breithauptite (nickel antimonide) [P63/mmc, No. 194], V_Sb× center, 48-atom cell, Sb-rich by PBEsol (remark: doubtful: it includes the strain energy of another functional's geometry) => formation enthalpy 2.60 eV
zinc germanium nitride [P3m1, No. 156], H_i× center, 36-atom cell, from the pure elements by PET-OMat-S (machine-learned potential) => formation enthalpy 0.31 eV
Ta5Ge3 [Fmmm, No. 69], V_Ta× center (4-fold site), 32-atom cell, Ta-rich by r2SCAN+rVV10 (remark: doubtful: it includes the strain energy of another functional's geometry) => formation enthalpy 1.77 eV
ordered Ge0.125Sn0.875 [P-43m, No. 215], Ge_i× center, 32-atom cell, Sn-rich by RPBE (remark: doubtful: it includes the strain energy of another functional's geometry) => formation enthalpy 1.69 eV
TiNb4CN4 [C2/m, No. 12], C_i× center, 30-atom cell, from the pure elements by SCAN (remark: doubtful: it includes the strain energy of another functional's geometry) => formation enthalpy 4.56 eV
WSTe [P-6m2, No. 187], Te_W× center (next to 6 S), 24-atom cell, from the pure elements by PBE (remark: doubtful: it includes the strain energy of another functional's geometry) => formation enthalpy 5.11 eV
Hf2TiCN2 [Imm2, No. 44], C_N× center (site 2 of 2), 30-atom cell, from the pure elements by WC (remark: doubtful: it includes the strain energy of another functional's geometry) => formation enthalpy 2.23 eV
Ge4SSe3 [Pm], neutral Ge vacancy (site 4 of 4), 32-atom cell, from the pure elements by r2SCAN+rVV10 (remark: doubtful: it includes the strain energy of another functional's geometry) => formation enthalpy 1.72 eV
ordered CuCl0.5Br0.5 [P213, No. 198], V_Cu× center (next to 1 Br, 3 Cl and 1 Cu), 32-atom cell, from the pure elements by AM05 => formation enthalpy -0.65 eV
Sn2Si3C4Ge [Cm, No. 8], Kr_i× center, 30-atom cell, from the pure elements by r²SCAN => formation enthalpy 6.76 eV
epsilon-gallium selenide, V_Ga× center (site 2 of 2), under -0.75% of biaxial strain in the (0001) plane, 32-atom cell, Se-rich by PET-OMat-S+D3(BJ) (machine-learned potential) => formation enthalpy 1.17 eV
hcp aluminum [P63/mmc, No. 194], Al_i× center, 72-atom cell, from the pure elements by r²SCAN (remark: doubtful: it includes the strain energy of another functional's geometry) => formation enthalpy 2.66 eV
orthorhombic MgSiN2 [Pna21], neutral Mg interstitial, 32-atom cell, from the pure elements by PET-OMat-S+D3(BJ) (machine-learned potential) => formation enthalpy 7.21 eV
α-Sn [Fd-3m], neutral O interstitial, 32-atom cell, from the pure elements by MACE-MPA-0 (machine-learned potential) => formation enthalpy -1.51 eV
TaWS2Se2 [P3m1, No. 156], V_Ta× center, 24-atom cell, from the pure elements by MACE-MPA-0 (machine-learned potential) (remark: doubtful: it includes the strain energy of another functional's geometry) => formation enthalpy 4.28 eV
Ga2SeS, neutral Ga-on-Se antisite in a sheet, 32-atom cell, from the pure elements by LDA (remark: doubtful: it includes the strain energy of another functional's geometry) => formation enthalpy 3.12 eV
Hf2SnSiO8 [I-4m2, No. 119], V_Hf× center (4-fold site), 24-atom cell, from the pure elements by MACE-MPA-0 (machine-learned potential) => formation enthalpy 16.82 eV
Ge2CO2 [I-4m2, No. 119], V_Ge× center, 25-atom cell, from the pure elements by PBE+D3 (remark: doubtful: it includes the strain energy of another functional's geometry) => formation enthalpy 7.93 eV
TaNbC [P3m1, No. 156], Ta_Nb× center, 27-atom cell, from the pure elements by PW91 (remark: doubtful: it includes the strain energy of another functional's geometry) => formation enthalpy -0.18 eV
ordered W0.5Mo0.5Se2 [P-6m2, No. 187], W_Mo× center, 24-atom cell, from the pure elements by PET-OMat-S (machine-learned potential) (remark: doubtful: it includes the strain energy of another functional's geometry) => formation enthalpy 0.41 eV
GeSb2Se4, Ge_Se× center (site 4 of 4) in a sheet, 28-atom cell, from the pure elements by LDA (remark: doubtful: it includes the strain energy of another functional's geometry) => formation enthalpy 1.48 eV
ordered Zr0.5Ti0.5Si2 [Amm2, No. 38], V_Ti× center, 30-atom cell, from the pure elements by r²SCAN => formation enthalpy 3.03 eV
rock-salt indium nitride [Fm-3m, No. 225], H_i× center, 32-atom cell, N-rich by PBE+D3(BJ) (remark: doubtful: it includes the strain energy of another functional's geometry) => formation enthalpy 1.42 eV
SnSSe [P3m1], neutral Sn vacancy (next to 3 S and 3 Se), 36-atom cell, from the pure elements by SevenNet-0 (machine-learned potential) (remark: doubtful: it includes the strain energy of another functional's geometry) => formation enthalpy 3.96 eV